Computed values

A sheet of GeSnSe4 (+1.6% biaxial strain in its plane) was studied in PBE0@PBE, where its CBM depth below vacuum equals 5.25 eV.
Within PBEsol, a sheet of Sc2PbTe4 is found to have a CBM depth below vacuum of 4.62 eV.
Within HSE06@PBE, a sheet of InBiSe3 (+0.8% in-plane biaxial strain) (remark: doubtful) is found to have a CBM depth below vacuum of 4.93 eV.
Within RPBE, a sheet of BiSbSe2Te (+4% uniaxial strain along a shortest lattice vector) is found to have a CBM depth below vacuum of 4.55 eV.
A sheet of ordered In0.5Ga0.5S (+2% in-plane biaxial strain) was studied in PBEsol (remark: doubtful), where its CBM depth below vacuum equals 4.47 eV.
Within r2SCAN, a sheet of ordered W0.25Mo0.75O3 (remark: doubtful) is found to have a CBM depth below vacuum of 7.33 eV.
Within TPSS, a sheet of HfSSe is found to have a CBM depth below vacuum of 5.03 eV.
Within r2SCAN+rVV10, a sheet of GeSe (+1.5% in-plane biaxial strain) is found to have a CBM depth below vacuum of 4.35 eV.